With r²SCAN+rVV10, we obtain for an m-HfO2 (100) slab in vacuum (P21/c, 6 cation layers) (uncapped, lattice free to relax in plane, pre-relaxation areas) (remark: not checked against measurements) a mean nearest-neighbor cation–anion distance in cation layer 1 from the surface (two-face average) of 2.074 angstrom, a mean nearest-neighbor cation–anion distance in cation layer 2 from the surface (two-face average) of 2.120 angstrom and a mean nearest-neighbor cation–anion distance in cation layer 3 from the surface (two-face average) of 2.124 angstrom. With r²SCAN+rVV10, we obtain for an m-ZrO2 (100) slab in vacuum (P21/c, 6 cation layers) (-3% in-plane biaxial strain, unpassivated) (remark: not checked against measurements) a mean nearest-neighbor cation–anion distance in cation layer 1 from the surface (two-face average) of 2.083 angstrom, a mean nearest-neighbor cation–anion distance in cation layer 2 from the surface (two-face average) of 2.124 angstrom and a mean nearest-neighbor cation–anion distance in cation layer 3 from the surface (two-face average) of 2.128 angstrom. With r²SCAN+rVV10, we obtain for an unsupported (100) nanosheet comprising 6 cationic layers of orthorhombic Pca21-Hf0.5Zr0.5O2 (spontaneous polarization along c, Hf/Zr/Hf/Zr plane sequence, top and bottom surfaces each with 1 NH3 added per 26 Å²) (remark: not checked against measurements) a mean metal–ligand bond distance ⟨d⟩ in metal layer 1 numbered from the positive polar face of 2.127 angstrom, a mean metal–ligand bond distance ⟨d⟩ in metal layer 2 numbered from the positive polar face of 2.133 angstrom, a mean metal–ligand bond distance ⟨d⟩ in metal layer 3 numbered from the positive polar face of 2.137 angstrom, a mean metal–ligand bond distance ⟨d⟩ in metal layer 4 numbered from the positive polar face of 2.137 angstrom, a mean metal–ligand bond distance ⟨d⟩ in metal layer 5 numbered from the positive polar face of 2.132 angstrom and a mean metal–ligand bond distance ⟨d⟩ in metal layer 6 numbered from the positive polar face of 2.124 angstrom.